the reaction CH3CHC(O)CHCCHC* + O* → CH2CHC(O)CHCCHC* + OH* on Ru(0001) by harmonic transition-state theory on rev-vdW-DF2 (remark: this method missed its lab check on barriers) => log10 of the forward rate constant in s⁻¹ at 200 °C, per site at unit coverages -0.1, log10 of the forward rate constant in s⁻¹ at 300 °C, per site at unit coverages 2.2, log10 of the forward rate constant in s⁻¹ at 400 °C, per site at unit coverages 3.8, log10 of the reverse rate constant in s⁻¹ at 300 °C, per site at unit coverages 3.5
the reaction (CH3)3CNH* + O* → (CH3)3CN* + OH* on Mo(110) by harmonic transition-state theory on rev-vdW-DF2 (remark: this method missed its lab check on barriers) => log10 of the forward rate constant in s⁻¹ at 200 °C, per site at unit coverages 4.5, log10 of the forward rate constant in s⁻¹ at 300 °C, per site at unit coverages 6.0, log10 of the forward rate constant in s⁻¹ at 400 °C, per site at unit coverages 7.1, log10 of the reverse rate constant in s⁻¹ at 300 °C, per site at unit coverages 5.4
reaction RhCp(CO)2* + O* → RhCp(CO)* + CO2* on Rh(111) by harmonic transition-state theory on rev-vdW-DF2 (remark: this method missed its lab check on barriers; a lower path, on which other bonds change too, may exist) => log10 of the forward rate constant in s⁻¹ at 200 °C, per site at unit coverages -1.0, log10 of the forward rate constant in s⁻¹ at 300 °C, per site at unit coverages 1.4, log10 of the forward rate constant in s⁻¹ at 400 °C, per site at unit coverages 3.1, log10 of the reverse rate constant in s⁻¹ at 300 °C, per site at unit coverages 2.7
SiHI3* → SiHI2* + I* on Co/Si-terminated CoSi(100) by harmonic transition-state theory on optB88-vdW//rev-vdW-DF2 (remark: the same calculation in rev-vdW-DF2 missed its lab check on barriers; an adsorbate has partly split; the barrier may be too low, as DFT didn't follow the whole path; it probably has a faster way to split) => log10 kf(200 °C) in s⁻¹ 9.8, log10 kf(300 °C) in s⁻¹ 10.2, log10 kf(400 °C) in s⁻¹ 10.6